First-principles data

[TASK] interfacial As dangling bond backed by three Ga, with Cl added, in HfO2/GaAs(110), in GaAs, 1.1 Å from interface 2 (lower (110) face of GaAs, against HfO2) (remark: one site in one model; shallow levels aren't counted; a lower structure may be missing; the passivant doesn't stay bonded at the defect; the defect moves or rebonds away from this site; its depth differs with its charge): q(EF = E_VBM), GaAs = -1 e, equilibrium charge state with EF at the conduction band edge of GaAs = -2 e
[TASK] As vacancy near the interface of In0.5Ga0.5P strained in-plane to the GaAs(001) lattice, 2.1 Å deep in GaAs, measured from interface 1, 4-fold coordinated by Ga (remark: one site in one model; shallow levels aren't counted; the defect moves or rebonds away from this site): q(EF = E_VBM), GaAs = 1 e, equilibrium charge state with EF at the conduction band edge of GaAs = -3 e
[HISS] O vacancy–N complex in the interface region of Al2O3 on the Ga-terminated (001) surface of GaAs, 0.1 Å into the amorphous Al2O3 from interface 1, the upper cation-terminated (001) face of GaAs against Al2O3 (remark: one site in one model; shallow levels aren't counted): q(EF = E_VBM), GaAs = 0.00 e, equilibrium charge state with EF at the conduction band edge of GaAs = -1 e